Formula & Symmetry & Functional & Result \\
\hline
antiperovskite Fe$_3$PdN & - & phonons alone in PBEsol, with the spins held in order, at 300 K & phonon-limited electron MFP at 300 K 5.5 nm; phonon-limited electrical resistivity at 300 K 30.99 uOhm cm \\
PdAsS & Pca2$_1$ & DFT-r2SCAN & ρ 6.59 g cm⁻³; formation energy with respect to competing phases 12 meV/atom; cohesive energy (E$_{coh}$) 3.71 eV per atom; DOS(E$_F$) 0.53 per eV per atom \\